Relaxed structures from a DFT study of MoF6 adsorbed on θ-TaN(0001), with a full layer of NH in the places of the next N

They can include metastable forms and reference structures, such as a clean host or a free molecule. Learned potentials proposed many of the starting structures, and made any amorphous part.

A slab (F6H12MoN48Ta48), relaxed in r2SCAN+rVV10 with the first 36 atoms held:
115
Lattice="10.1499 0 0 -5.0749 8.79 0 0 0 32" pbc="T T F"
Ta 0 0 5
Ta 5.075 0 5
Ta 2.537 1.465 5
Ta 7.612 1.465 5
Ta 0 2.93 5
Ta 5.075 2.93 5
Ta -2.537 4.395 5
Ta 2.537 4.395 5
Ta 0 5.86 5
Ta 5.075 5.86 5
Ta -2.537 7.325 5
Ta 2.537 7.325 5
N 3.383 0 6.44
N 8.458 0 6.44
N 0.846 1.465 6.44
N 5.921 1.465 6.44
N -1.692 2.93 6.44
N 3.383 2.93 6.44
N 0.846 4.395 6.44
N 5.921 4.395 6.44
N -1.692 5.86 6.44
N 3.383 5.86 6.44
N -4.229 7.325 6.44
N 0.846 7.325 6.44
Ta 0 0 7.88
Ta 5.075 0 7.88
Ta 2.537 1.465 7.88
Ta 7.612 1.465 7.88
Ta 0 2.93 7.88
Ta 5.075 2.93 7.88
Ta -2.537 4.395 7.88
Ta 2.537 4.395 7.88
Ta 0 5.86 7.88
Ta 5.075 5.86 7.88
Ta -2.537 7.325 7.88
Ta 2.537 7.325 7.88
N 0.843 1.461 9.308
N 5.923 1.468 9.304
N -1.699 2.941 9.327
N 3.38 2.933 9.308
N 0.84 4.395 9.306
N 5.934 4.394 9.327
N -1.699 5.848 9.329
N 3.381 5.856 9.308
N -4.226 7.32 9.306
N 0.843 7.328 9.31
N -1.688 8.789 9.31
N 3.387 8.789 9.308
Ta 5.082 0.013 10.759
Ta 2.536 1.465 10.757
Ta 7.624 1.462 10.759
Ta -0.004 2.919 10.76
Ta 5.067 2.939 10.759
Ta 2.522 4.395 10.758
Ta -0.004 5.869 10.765
Ta 5.068 5.851 10.76
Ta -2.527 7.326 10.765
Ta 2.538 7.324 10.757
Ta -5.067 8.777 10.757
Ta -2.538 4.395 10.895
N 8.505 2.841 12.146
N 5.821 4.391 12.146
N 3.391 0.002 12.165
N 0.843 1.46 12.164
N 5.933 1.487 12.178
N 3.375 2.935 12.162
N 0.818 4.395 12.178
N -1.644 5.943 12.161
N 3.381 5.855 12.164
N -4.215 7.301 12.178
N 0.844 7.333 12.165
N 3.391 8.785 12.162
Ta 5.093 0.031 13.62
Ta 7.662 1.446 13.614
Ta 2.535 1.467 13.606
Ta -0.017 2.877 13.613
Ta 5.033 2.964 13.614
Ta 2.502 4.397 13.617
Ta 5.038 5.819 13.613
Ta -0.003 5.924 13.626
Ta 2.54 7.324 13.606
Ta -2.481 7.354 13.626
Ta -5.056 8.761 13.617
N 3.4 0.031 14.849
N 0.85 1.448 14.843
N 5.974 1.557 14.819
N 3.357 2.934 14.841
N 0.741 4.394 14.815
N 3.367 5.855 14.843
N -4.178 7.234 14.815
N 0.864 7.355 14.849
N 3.4 8.769 14.841
N 8.484 2.84 15.021
N 5.83 4.372 15.021
N -1.617 5.99 15.086
H 6.019 1.635 15.829
H -1.286 2.313 15.811
H 0.653 4.381 15.825
H 5.184 4.438 15.811
H 6.005 7.151 15.825
H 3.331 0.04 15.86
H 0.887 1.525 15.852
H 3.405 2.883 15.851
Ta -2.513 4.436 15.901
H 3.415 5.926 15.852
H -1.278 6.576 15.856
H 0.907 7.3 15.86
H 3.332 8.786 15.851
F -0.832 4.14 17.24
F 6.54 5.745 17.241
F 6.875 3.117 17.429
Mo -2.402 4.628 18.525
F -1.495 6.199 18.83
F -1.609 3.341 19.6
F 6.236 4.669 19.599

A slab (F6H12MoN48Ta48), relaxed in r2SCAN+rVV10 with the first 36 atoms held:
115
Lattice="10.1499 0 0 -5.0749 8.79 0 0 0 32" pbc="T T F"
Ta 0 0 5
Ta 5.075 0 5
Ta 2.537 1.465 5
Ta 7.612 1.465 5
Ta 0 2.93 5
Ta 5.075 2.93 5
Ta -2.537 4.395 5
Ta 2.537 4.395 5
Ta 0 5.86 5
Ta 5.075 5.86 5
Ta -2.537 7.325 5
Ta 2.537 7.325 5
N 3.383 0 6.44
N 8.458 0 6.44
N 0.846 1.465 6.44
N 5.921 1.465 6.44
N -1.692 2.93 6.44
N 3.383 2.93 6.44
N 0.846 4.395 6.44
N 5.921 4.395 6.44
N -1.692 5.86 6.44
N 3.383 5.86 6.44
N -4.229 7.325 6.44
N 0.846 7.325 6.44
Ta 0 0 7.88
Ta 5.075 0 7.88
Ta 2.537 1.465 7.88
Ta 7.612 1.465 7.88
Ta 0 2.93 7.88
Ta 5.075 2.93 7.88
Ta -2.537 4.395 7.88
Ta 2.537 4.395 7.88
Ta 0 5.86 7.88
Ta 5.075 5.86 7.88
Ta -2.537 7.325 7.88
Ta 2.537 7.325 7.88
N 3.383 0 9.313
N 8.457 0 9.312
N 0.846 1.466 9.313
N 5.92 1.464 9.313
N -1.692 2.929 9.313
N 3.383 2.929 9.313
N 0.845 4.395 9.314
N 5.921 4.393 9.313
N -1.692 5.859 9.313
N 3.383 5.859 9.312
N -4.229 7.324 9.312
N 0.844 7.324 9.313
Ta 0 0 10.767
Ta 2.537 1.464 10.771
Ta 7.611 1.464 10.77
Ta -0.001 2.93 10.771
Ta 5.074 2.928 10.771
Ta 2.536 4.393 10.77
Ta 7.612 4.393 10.771
Ta -0.002 5.859 10.771
Ta 5.075 5.858 10.767
Ta -2.538 7.324 10.77
Ta 2.535 7.324 10.767
Ta -0.002 8.789 10.771
N 3.381 0 12.176
N 0.845 1.464 12.174
N 5.92 1.463 12.176
N -1.691 2.928 12.176
N 3.384 2.93 12.176
N 0.846 4.396 12.176
N 5.92 4.394 12.173
N -1.694 5.859 12.176
N 3.383 5.86 12.169
N 0.845 7.324 12.173
N 5.919 7.324 12.169
N 3.383 8.788 12.169
Ta 0.001 0.001 13.63
Ta 2.537 1.468 13.643
Ta 7.612 1.462 13.638
Ta 0.003 2.931 13.643
Ta 5.078 2.925 13.643
Ta 2.537 4.395 13.638
Ta 7.612 4.388 13.643
Ta -0.006 5.86 13.643
Ta 5.076 5.855 13.63
Ta -2.54 7.323 13.638
Ta 2.533 7.323 13.63
Ta -0.006 8.786 13.643
N 3.386 5.865 14.849
N 5.917 7.326 14.849
N 3.386 8.787 14.849
N 3.379 0 14.869
N 0.844 1.462 14.864
N 5.923 1.462 14.869
N -1.689 2.926 14.869
N 3.386 2.935 14.869
N 0.849 4.4 14.869
N 5.919 4.4 14.864
N -1.696 5.861 14.869
N 0.851 7.326 14.864
H 0.803 1.391 15.875
H 5.94 1.459 15.882
H 8.461 2.914 15.882
H 3.386 2.955 15.881
H 0.866 4.41 15.881
H 5.877 4.478 15.874
H -1.707 5.874 15.882
H 3.411 5.911 15.862
H 0.939 7.329 15.874
H 5.869 7.328 15.862
H 3.414 8.748 15.862
H -1.707 8.784 15.881
F 4.992 6.024 17.509
F 2.722 7.313 17.509
F 4.973 8.634 17.511
Mo 4.228 7.323 18.655
F 3.469 5.981 19.668
F 5.768 7.335 19.67
F 3.446 8.649 19.67

A slab (F6H12MoN48Ta48, net moment 4.7 μB), relaxed in r2SCAN+rVV10 with the first 36 atoms held:
115
Lattice="10.1499 0 0 -5.0749 8.79 0 0 0 32" pbc="T T F"
Ta 0 0 5
Ta 5.075 0 5
Ta 2.537 1.465 5
Ta 7.612 1.465 5
Ta 0 2.93 5
Ta 5.075 2.93 5
Ta -2.537 4.395 5
Ta 2.537 4.395 5
Ta 0 5.86 5
Ta 5.075 5.86 5
Ta -2.537 7.325 5
Ta 2.537 7.325 5
N 3.383 0 6.44
N 8.458 0 6.44
N 0.846 1.465 6.44
N 5.921 1.465 6.44
N -1.692 2.93 6.44
N 3.383 2.93 6.44
N 0.846 4.395 6.44
N 5.921 4.395 6.44
N -1.692 5.86 6.44
N 3.383 5.86 6.44
N -4.229 7.325 6.44
N 0.846 7.325 6.44
Ta 0 0 7.88
Ta 5.075 0 7.88
Ta 2.537 1.465 7.88
Ta 7.612 1.465 7.88
Ta 0 2.93 7.88
Ta 5.075 2.93 7.88
Ta -2.537 4.395 7.88
Ta 2.537 4.395 7.88
Ta 0 5.86 7.88
Ta 5.075 5.86 7.88
Ta -2.537 7.325 7.88
Ta 2.537 7.325 7.88
N 0.843 1.461 9.308
N 5.923 1.469 9.304
N -1.699 2.941 9.327
N 3.38 2.933 9.308
N 0.84 4.395 9.306
N 5.934 4.394 9.327
N -1.698 5.849 9.329
N 3.381 5.856 9.307
N -4.226 7.32 9.306
N 0.843 7.328 9.31
N -1.688 8.789 9.31
N 3.387 8.789 9.308
Ta 5.082 0.013 10.759
Ta 2.536 1.465 10.756
Ta 7.624 1.462 10.76
Ta -0.005 2.919 10.761
Ta 5.066 2.939 10.76
Ta 2.522 4.395 10.758
Ta -0.004 5.87 10.765
Ta 5.067 5.851 10.76
Ta -2.527 7.326 10.765
Ta 2.538 7.324 10.756
Ta -5.067 8.776 10.757
Ta -2.538 4.395 10.895
N 8.504 2.841 12.145
N 5.821 4.39 12.145
N 3.391 0.003 12.164
N 0.842 1.46 12.163
N 5.933 1.487 12.177
N 3.375 2.935 12.162
N 0.817 4.395 12.177
N -1.643 5.944 12.16
N 3.381 5.854 12.163
N -4.215 7.301 12.177
N 0.844 7.333 12.164
N 3.392 8.786 12.162
Ta 5.093 0.032 13.618
Ta 7.663 1.448 13.616
Ta 2.533 1.467 13.605
Ta -0.023 2.878 13.615
Ta 5.035 2.965 13.616
Ta 2.5 4.397 13.615
Ta 5.041 5.815 13.615
Ta -0.005 5.925 13.627
Ta 2.541 7.323 13.605
Ta -2.479 7.353 13.627
Ta -5.055 8.759 13.615
N 3.401 0.034 14.845
N 0.85 1.448 14.838
N 5.974 1.558 14.819
N 3.354 2.934 14.837
N 0.739 4.396 14.812
N 3.366 5.855 14.839
N -4.176 7.233 14.812
N 0.866 7.358 14.845
N 3.401 8.767 14.837
N 8.488 2.825 15.015
N 5.814 4.369 15.015
N -1.607 6.007 15.078
H 8.411 0.002 15.848
H 0.88 1.527 15.848
H 6.021 1.64 15.83
H -1.282 2.318 15.818
H 3.408 2.89 15.847
H 0.638 4.38 15.822
H 5.186 4.443 15.818
H 3.42 5.921 15.848
H 6.011 7.138 15.822
H 3.339 0.033 15.856
Ta -2.506 4.449 15.899
H -1.285 6.564 15.878
H 0.897 7.303 15.856
F -0.824 4.115 17.18
F 6.513 5.738 17.18
F 6.894 3.153 17.426
Mo -2.372 4.681 18.519
F -1.44 6.295 18.53
F -1.545 3.465 19.66
F 6.313 4.791 19.662

A slab (H12N48Ta48), relaxed in r2SCAN+rVV10 with the first 36 atoms held:
108
Lattice="10.1499 0 0 -5.0749 8.79 0 0 0 28" pbc="T T F"
Ta 0 0 5
Ta 5.075 0 5
Ta 2.537 1.465 5
Ta 7.612 1.465 5
Ta 0 2.93 5
Ta 5.075 2.93 5
Ta -2.537 4.395 5
Ta 2.537 4.395 5
Ta 0 5.86 5
Ta 5.075 5.86 5
Ta -2.537 7.325 5
Ta 2.537 7.325 5
N 3.383 0 6.44
N 8.458 0 6.44
N 0.846 1.465 6.44
N 5.921 1.465 6.44
N -1.692 2.93 6.44
N 3.383 2.93 6.44
N 0.846 4.395 6.44
N 5.921 4.395 6.44
N -1.692 5.86 6.44
N 3.383 5.86 6.44
N -4.229 7.325 6.44
N 0.846 7.325 6.44
Ta 0 0 7.88
Ta 5.075 0 7.88
Ta 2.537 1.465 7.88
Ta 7.612 1.465 7.88
Ta 0 2.93 7.88
Ta 5.075 2.93 7.88
Ta -2.537 4.395 7.88
Ta 2.537 4.395 7.88
Ta 0 5.86 7.88
Ta 5.075 5.86 7.88
Ta -2.537 7.325 7.88
Ta 2.537 7.325 7.88
N 0.843 1.46 9.308
N 5.923 1.469 9.305
N -1.698 2.94 9.326
N 3.38 2.933 9.309
N 0.84 4.394 9.305
N 5.932 4.394 9.326
N -1.698 5.849 9.326
N 3.38 5.856 9.308
N -4.227 7.32 9.305
N 0.843 7.328 9.309
N -1.688 8.789 9.309
N 3.387 8.789 9.309
Ta 5.083 0.014 10.759
Ta 2.537 1.465 10.757
Ta 7.624 1.464 10.762
Ta -0.005 2.919 10.762
Ta 5.068 2.939 10.762
Ta 2.521 4.395 10.759
Ta -0.005 5.869 10.763
Ta 5.068 5.851 10.762
Ta -2.527 7.326 10.763
Ta 2.538 7.325 10.757
Ta -5.068 8.776 10.759
Ta -2.537 4.395 10.886
N 8.505 2.845 12.141
N 5.823 4.393 12.141
N -1.645 5.941 12.143
N 3.391 0 12.166
N 0.844 1.458 12.167
N 5.936 1.492 12.179
N 3.376 2.934 12.167
N 0.813 4.394 12.178
N 3.377 5.855 12.167
N 0.842 7.332 12.166
N 5.936 7.297 12.178
N 3.39 8.786 12.167
Ta 5.094 0.034 13.618
Ta 7.666 1.446 13.622
Ta 2.538 1.463 13.606
Ta -0.013 2.871 13.622
Ta 5.031 2.968 13.622
Ta 2.497 4.395 13.619
Ta 5.03 5.819 13.622
Ta -0.012 5.917 13.623
Ta -2.482 7.343 13.623
Ta 2.535 7.324 13.606
Ta -5.055 8.755 13.619
N 3.399 0.028 14.847
N 0.862 1.436 14.847
N 5.965 1.543 14.836
N 3.348 2.928 14.846
N 0.752 4.392 14.836
N 3.349 5.86 14.847
N 5.964 7.243 14.835
N 0.862 7.353 14.847
N 3.399 8.759 14.846
N 8.562 2.748 15.09
N 5.711 4.394 15.09
N -1.589 6.039 15.092
Ta 7.611 4.393 15.466
H 5.992 1.59 15.85
H 0.695 4.395 15.849
H -4.155 7.195 15.849
H 3.336 0.026 15.857
H 0.897 1.5 15.857
H 3.383 2.874 15.856
H 3.387 5.922 15.857
H 0.891 7.298 15.857
H 3.335 8.762 15.856
H -1.306 2.266 15.955
H 5.153 4.397 15.955
H -1.308 6.525 15.954

A slab (F6H12MoN48Ta48, net moment 0.7 μB), relaxed in rev-vdW-DF2 with the first 36 atoms held:
115
Lattice="10.1844 0 0 -5.0922 8.8199 0 0 0 32.1088" pbc="T T F"
Ta 0 0 5.017
Ta 5.092 0 5.017
Ta 2.546 1.47 5.017
Ta 7.638 1.47 5.017
Ta 0 2.94 5.017
Ta 5.092 2.94 5.017
Ta -2.546 4.41 5.017
Ta 2.546 4.41 5.017
Ta 0 5.88 5.017
Ta 5.092 5.88 5.017
Ta -2.546 7.35 5.017
Ta 2.546 7.35 5.017
N 3.394 0 6.462
N 8.487 0 6.462
N 0.849 1.47 6.462
N 5.941 1.47 6.462
N -1.698 2.94 6.462
N 3.395 2.94 6.462
N 0.849 4.41 6.462
N 5.941 4.41 6.462
N -1.698 5.88 6.462
N 3.394 5.88 6.462
N -4.243 7.35 6.462
N 0.849 7.35 6.462
Ta 0 0 7.907
Ta 5.092 0 7.907
Ta 2.546 1.47 7.907
Ta 7.638 1.47 7.907
Ta 0 2.94 7.907
Ta 5.092 2.94 7.907
Ta -2.546 4.41 7.907
Ta 2.546 4.41 7.907
Ta 0 5.88 7.907
Ta 5.092 5.88 7.907
Ta -2.546 7.35 7.907
Ta 2.546 7.35 7.907
N 8.491 0 9.34
N 0.846 1.466 9.34
N 5.943 1.473 9.336
N 3.392 2.943 9.34
N 0.844 4.41 9.337
N 3.393 5.876 9.339
N -4.241 7.346 9.337
N 0.846 7.353 9.342
N -1.694 8.819 9.342
N -1.705 2.952 9.359
N 5.955 4.41 9.359
N -1.704 5.868 9.361
Ta 5.099 0.013 10.795
Ta 2.545 1.471 10.793
Ta 7.65 1.467 10.796
Ta -0.004 2.93 10.797
Ta 5.083 2.948 10.796
Ta 2.532 4.41 10.794
Ta -0.003 5.89 10.801
Ta 5.085 5.872 10.797
Ta 2.547 7.349 10.793
Ta -2.536 7.352 10.801
Ta -5.085 8.808 10.794
Ta -2.546 4.41 10.93
N 3.4 0.001 12.207
N 0.846 1.47 12.205
N 5.952 1.49 12.218
N 3.39 2.945 12.204
N 8.533 2.854 12.184
N 0.824 4.411 12.219
N 5.843 4.407 12.184
N 3.396 5.877 12.205
N -1.649 5.964 12.197
N -4.23 7.329 12.219
N 0.846 7.355 12.207
N 3.401 8.819 12.204
Ta 2.544 1.473 13.649
Ta 2.549 7.35 13.649
Ta 5.109 0.029 13.662
Ta 7.684 1.461 13.659
Ta -0.024 2.898 13.659
Ta 5.061 2.975 13.659
Ta 2.514 4.413 13.659
Ta 5.067 5.839 13.659
Ta -0.009 5.936 13.67
Ta -2.494 7.37 13.67
Ta -5.074 8.795 13.659
N 3.407 0.029 14.895
N 0.854 1.46 14.889
N 5.987 1.551 14.874
N 3.373 2.941 14.888
N 0.763 4.411 14.869
N 3.383 5.88 14.889
N -4.201 7.277 14.869
N 0.868 7.376 14.895
N 3.406 8.802 14.888
N 8.523 2.835 15.077
N 5.831 4.389 15.076
N -1.614 6.025 15.135
H 3.342 0.037 15.916
H 0.89 1.531 15.909
H 6.028 1.621 15.895
H -1.285 2.31 15.882
H 3.418 2.895 15.908
H 0.678 4.397 15.889
Ta -2.519 4.456 15.942
H 5.189 4.452 15.882
H 3.427 5.946 15.909
H -1.279 6.605 15.923
H 6.015 7.196 15.889
H 0.907 7.323 15.916
H 3.344 8.818 15.908
F -0.826 4.167 17.277
F 6.568 5.778 17.278
F 6.899 3.131 17.477
Mo -2.404 4.656 18.592
F -1.481 6.254 18.828
F -1.601 3.381 19.697
F 6.277 4.716 19.699

A slab (F6H12MoN48Ta48, net moment 0.8 μB), relaxed in vdW-DF2 with the first 36 atoms held:
115
Lattice="10.427 0 0 -5.2135 9.03 0 0 0 32.8736" pbc="T T F"
Ta 0 0 5.137
Ta 5.214 0 5.137
Ta 2.606 1.505 5.137
Ta 7.82 1.505 5.137
Ta 0 3.01 5.137
Ta 5.214 3.01 5.137
Ta -2.606 4.515 5.137
Ta 2.606 4.515 5.137
Ta 0 6.02 5.137
Ta 5.213 6.02 5.137
Ta -2.606 7.525 5.137
Ta 2.606 7.525 5.137
N 3.475 0 6.616
N 8.689 0 6.616
N 0.869 1.505 6.616
N 6.083 1.505 6.616
N -1.738 3.01 6.616
N 3.475 3.01 6.616
N 0.869 4.515 6.616
N 6.083 4.515 6.616
N -1.738 6.02 6.616
N 3.475 6.02 6.616
N -4.345 7.525 6.616
N 0.869 7.525 6.616
Ta 0 0 8.095
Ta 5.214 0 8.095
Ta 2.606 1.505 8.095
Ta 7.82 1.505 8.095
Ta 0 3.01 8.095
Ta 5.214 3.01 8.095
Ta -2.606 4.515 8.095
Ta 2.606 4.515 8.095
Ta 0 6.02 8.095
Ta 5.213 6.02 8.095
Ta -2.606 7.525 8.095
Ta 2.606 7.525 8.095
N 3.48 -0.001 9.563
N 0.867 1.5 9.561
N 6.085 1.509 9.557
N -1.744 3.019 9.581
N 3.472 3.013 9.561
N 0.862 4.515 9.559
N 6.093 4.514 9.581
N -1.743 6.01 9.582
N 3.473 6.016 9.561
N -4.341 7.519 9.559
N 0.866 7.528 9.563
N 3.479 9.029 9.561
Ta 5.222 0.015 11.053
Ta 2.606 1.505 11.051
Ta 7.834 1.503 11.055
Ta -0.006 2.997 11.055
Ta 5.205 3.021 11.055
Ta 2.589 4.515 11.051
Ta -0.006 6.031 11.059
Ta 5.205 6.009 11.055
Ta -2.594 7.526 11.059
Ta 2.607 7.524 11.051
Ta -5.205 9.014 11.051
Ta -2.607 4.515 11.199
N 3.484 0.003 12.496
N 0.866 1.499 12.495
N 6.098 1.532 12.51
N 8.737 2.919 12.474
N 3.467 3.015 12.494
N 0.836 4.515 12.509
N 5.98 4.511 12.474
N 3.472 6.015 12.495
N -1.688 6.106 12.487
N -4.328 7.497 12.509
N 0.867 7.534 12.496
N 3.485 9.025 12.494
Ta 5.234 0.035 13.988
Ta 2.604 1.507 13.977
Ta 7.876 1.488 13.988
Ta -0.021 2.954 13.986
Ta 5.17 3.05 13.988
Ta 2.566 4.517 13.984
Ta 5.175 5.974 13.986
Ta -0.007 6.088 13.997
Ta 2.609 7.524 13.977
Ta -2.545 7.553 13.997
Ta -5.191 8.996 13.984
N 3.495 0.033 15.233
N 0.875 1.485 15.226
N 6.141 1.607 15.202
N 3.446 3.015 15.226
N 0.753 4.515 15.196
N 3.455 6.015 15.226
N -4.287 7.425 15.196
N 0.887 7.558 15.233
N 3.495 9.006 15.226
N 8.721 2.914 15.426
N 5.984 4.495 15.426
N -1.666 6.145 15.485
H 3.44 0.03 16.249
H 0.894 1.55 16.242
H 6.183 1.679 16.218
H -1.347 2.39 16.232
H 3.491 2.978 16.242
H 0.667 4.502 16.211
H 5.35 4.546 16.232
H 3.502 6.065 16.242
H 6.171 7.344 16.211
H 0.912 7.509 16.249
H 3.44 9.027 16.241
Ta -2.584 4.554 16.34
H -1.337 6.714 16.277
F -0.859 4.288 17.673
F 6.744 5.912 17.672
F 7.05 3.172 17.844
Mo -2.496 4.711 19.06
F -1.562 6.338 19.335
F -1.685 3.388 20.157
F 6.376 4.743 20.152
